First-principles data

crystal, symmetry, functional, result
K2InNpBr8, P2/m, r²SCAN+rVV10, magnitude of ms(Np) with SOC 3.60 Bohr magnetons; net spin moment with SOC 3.88 μB per formula unit
orthorhombic NaYb(CO3)2, "Pmc2_1, no. 26", DFT (r2SCAN), magnitude of ms(Yb) with SOC 0.78 Bohr magnetons
K2Pa2PuSe6, C2/m, r²SCAN+rVV10, magnitude of ms(Pa) with SOC 1.03 Bohr magnetons; magnitude of ms(Pu) with SOC 4.91 Bohr magnetons; net spin moment with SOC 7.69 μB per formula unit
orthorhombic Ba4NiSbO8, "Cmmm, no. 65", r²SCAN+U, magnitude of ms(Ni) with SOC 1.22 Bohr magnetons
triclinic NaPuGe2Br8, "P-1, no. 2", r²SCAN+U, magnitude of ms(Pu) with SOC 4.64 Bohr magnetons; net spin moment with SOC 4.85 μB per formula unit
Sr2NiHfS5, Cmc21, DFT (r2SCAN), magnitude of ms(Ni) with SOC 1.28 Bohr magnetons
Rb3LiU2S6, C2/m, r²SCAN+rVV10, magnitude of ms(U) with SOC 1.79 Bohr magnetons; net spin moment with SOC 3.76 μB per formula unit
tetragonal Ti4CoSb2, "I4/mcm, no. 140", DFT (r2SCAN), magnitude of ms(Ti) with SOC 0.36 Bohr magnetons
Ni2Ir, Cmcm, DFT (r2SCAN), magnitude of ms(Ir) with SOC 0.36 Bohr magnetons; net spin moment with SOC 1.85 μB per formula unit
monoclinic Fe2Pd8Au, "C2/m, no. 12", DFT (r2SCAN), magnitude of ms(Fe) with SOC 3.54 Bohr magnetons; magnitude of ms(Pd) with SOC 0.29 Bohr magnetons; net spin moment with SOC 9.16 μB per formula unit
monoclinic TlOsH2Br8, "C2/m, no. 12", r²SCAN+rVV10, magnitude of ms(Os) with SOC 1.47 Bohr magnetons
YbNi4Tl, F-43m, DFT (r2SCAN), magnitude of ms(Yb) with SOC 0.16 Bohr magnetons; magnitude of ms(Ni) with SOC 0.27 Bohr magnetons; net spin moment with SOC 1.05 μB per formula unit